First-principles data

Hg$_2$Cd$_3$S$_2$Te$_3$ (Imm2) by DFT (LDA) -> calculated band gap 0.00 eV
V4FeW3 (Im-3m), +3.6% shear strain between [110] and [001] by DFT-HSE06 -> calculated band gap 0.00 eV
HgCP$_2$ (P2$_1$/c) by DFT (LDA) -> calculated band gap 0.56 eV
LuSc$_3$S$_4$F$_4$ (I4mm), +2.25% biaxial strain in the (110) plane, other dimensions held by HISS+SOC -> calculated band gap 2.21 eV
Te$_2$Se (P6$_3$mc), +3% uniaxial strain along [1-100] by DSH -> calculated band gap 0.53 eV
Ba3As2 (P-3m1) by B3PW91 (remark: doubtful) -> calculated band gap 1.07 eV
CaAu$_3$Ga$_2$ (Cmmm) by rVV10 -> calculated band gap 0.00 eV
ScTaAg (P4/nmm) by DFT-HSE06 -> calculated band gap 0.00 eV
Co$_4$AlIn$_2$Ge (Pmmm), +4.5% biaxial strain in the (001) plane by r2SCAN+rVV10 -> calculated band gap 0.00 eV
Pb$_2$Cd$_2$Se$_3$Te (Pm) by DFT-HSE06 -> calculated band gap 1.27 eV
Sn$_2$Ge$_5$Pb (R3m) by DFT-PBEsol -> calculated band gap 0.00 eV
Ba$_2$PtZn (Amm2), on the lattice of Sr2PtZn by r2SCAN+SOC -> calculated band gap 0.00 eV
Mg2TiO4 (C2/m) by QSGW -> calculated band gap 6.10 eV
InGa2AlP2As2 (Cm) by DD-PBE0 -> calculated band gap 1.45 eV
beta-cristobalite silica (I$\bar{4}$2d), +2.4% shear strain between [110] and [001] by MS-B86bl -> calculated band gap 6.39 eV; vs experimental value: unstrained SiO2 (phase not stated): band gap = 9.0 eV (indirect)
WNbGe$_2$Si$_2$ (Cm) by DFT-HSE06 -> calculated band gap 0.00 eV
CsAlS$_2$ (Ama2) by RS-DDH -> calculated band gap 5.55 eV
Au$_4$BrCl$_3$ (Amm2) by M05-2X -> calculated band gap 4.73 eV
Gd$_2$Ni$_2$GeSi (P$\bar{6}$m2) by DFT-HSE06 -> calculated band gap 0.00 eV
AgGa2Ge (P4/mmm) by DFT-HSE06 -> calculated band gap 0.00 eV
K$_3$Na$_6$As$_2$P (Immm), -3% biaxial strain in the (010) plane by DFT-HSE06 -> calculated band gap 1.45 eV
Ba$_2$TlNbO$_6$ (I4/m) by DFT-HSE06 -> calculated band gap 3.65 eV
ScIn$_3$GaN$_5$ (R3m) by GW (G0W0@HSE06) -> calculated band gap 1.39 eV
LaNiRuSi$_2$ (I$\bar{4}$m2), on the lattice of LaNiRuGe2 by DFT-r2SCAN -> calculated band gap 0.00 eV